crystal & system & theory & d(I_ads–Ir_surf), shortest [Å] \\
\hline
I adatom on Ir(111) already carrying 2.9 PF$_{3}$ species/nm² & lateral cell area: 1.03 nm² & rev-vdW-DF2 & 2.70 \\